Calculations on Hf₂TiNi₂Rh₂As₄ [Pm] with r2SCAN yield a square root of the a-axis mean-square displacement of Hf at 298 K of 0.070 Å, an rms displacement of Hf along the b axis at 298 K of 0.071 Å, a u_rms of Hf along c at 298 K of 0.066 Å, a square root of the a-axis mean-square displacement of Ti at 298 K of 0.070 Å, an rms displacement of Ti along the b axis at 298 K of 0.076 Å and a u_rms of Ti along c at 298 K of 0.073 Å.

With r²SCAN+rVV10, we obtain for AlSiSe₃ [P3̄1m] a u_rms of Al along c at 298 K of 0.136 Å, a root-mean-square displacement of aluminum perpendicular to the c axis at 298 K of 0.093 Å, a u_rms of Si along c at 298 K of 0.120 Å, a root-mean-square displacement of silicon perpendicular to the c axis at 298 K of 0.083 Å, a u_rms of Se along c at 298 K of 0.122 Å and a root-mean-square displacement of selenium perpendicular to the c axis at 298 K of 0.088 Å.

With r²SCAN+rVV10, we obtain for monoclinic GeP [C2/m] a square root of the a-axis mean-square displacement of Ge at 298 K of 0.118 Å, an rms displacement of Ge along the b axis at 298 K of 0.085 Å, a u_rms of Ge along c at 298 K of 0.108 Å, a square root of the a-axis mean-square displacement of P at 298 K of 0.118 Å, an rms displacement of P along the b axis at 298 K of 0.090 Å and a u_rms of P along c at 298 K of 0.110 Å.

Calculations on Ba₃CoSb₂O₉ [P6₃/mmc] with r²SCAN+U yield a u_rms of O along c at 298 K of 0.100 Å and a root-mean-square displacement of oxygen perpendicular to the c axis at 298 K of 0.102 Å.

With r2SCAN, we obtain for Cs₂CaH₄ [I4/mmm] a u_rms of Cs along c at 298 K of 0.155 Å, a root-mean-square displacement of cesium perpendicular to the c axis at 298 K of 0.157 Å, a u_rms of Ca along c at 298 K of 0.132 Å, a root-mean-square displacement of calcium perpendicular to the c axis at 298 K of 0.117 Å, a u_rms of H along c at 298 K of 0.202 Å and a root-mean-square displacement of hydrogen perpendicular to the c axis at 298 K of 0.204 Å.

Calculations on SrWN₃ [C2/m] with r2SCAN yield a square root of the a-axis mean-square displacement of N at 298 K of 0.091 Å, an rms displacement of N along the b axis at 298 K of 0.080 Å and a u_rms of N along c at 298 K of 0.085 Å.

Calculations on Ca₂P₂Se₆ [R3̄] with r²SCAN+rVV10 yield a u_rms of Ca along c at 298 K of 0.178 Å, a root-mean-square displacement of calcium perpendicular to the c axis at 298 K of 0.112 Å, a u_rms of P along c at 298 K of 0.121 Å, a root-mean-square displacement of phosphorus perpendicular to the c axis at 298 K of 0.103 Å, a u_rms of Se along c at 298 K of 0.142 Å and a root-mean-square displacement of selenium perpendicular to the c axis at 298 K of 0.123 Å.

Calculations on Ba₃In₂(PO₄)₄ [P2₁/c] with r2SCAN yield a square root of the a-axis mean-square displacement of P at 298 K of 0.081 Å, an rms displacement of P along the b axis at 298 K of 0.076 Å, a u_rms of P along c at 298 K of 0.075 Å, a square root of the a-axis mean-square displacement of O at 298 K of 0.106 Å, an rms displacement of O along the b axis at 298 K of 0.104 Å and a u_rms of O along c at 298 K of 0.105 Å.

With r2SCAN, we obtain for Ba₃W₂O₉ [R3̄c] a u_rms of Ba along c at 298 K of 0.127 Å, a root-mean-square displacement of barium perpendicular to the c axis at 298 K of 0.093 Å, a u_rms of W along c at 298 K of 0.102 Å, a root-mean-square displacement of tungsten perpendicular to the c axis at 298 K of 0.080 Å, a u_rms of O along c at 298 K of 0.123 Å and a root-mean-square displacement of oxygen perpendicular to the c axis at 298 K of 0.102 Å.

With r²SCAN+U, we obtain for AlCr₂VO₆ [R3] a u_rms of O along c at 298 K of 0.065 Å and a root-mean-square displacement of oxygen perpendicular to the c axis at 298 K of 0.061 Å.

Calculations on ordered Mg₀.₈Zn₀.₂O [C2/m] with r2SCAN yield a square root of the a-axis mean-square displacement of O at 298 K of 0.065 Å, an rms displacement of O along the b axis at 298 K of 0.065 Å and a u_rms of O along c at 298 K of 0.065 Å.

Calculations on Cs₂Mn₃S₄ [Ibam] with r²SCAN+rVV10 yield a square root of the a-axis mean-square displacement of Cs at 298 K of 0.136 Å, an rms displacement of Cs along the b axis at 298 K of 0.130 Å, a u_rms of Cs along c at 298 K of 0.132 Å, a square root of the a-axis mean-square displacement of Mn at 298 K of 0.104 Å, an rms displacement of Mn along the b axis at 298 K of 0.107 Å and a u_rms of Mn along c at 298 K of 0.114 Å.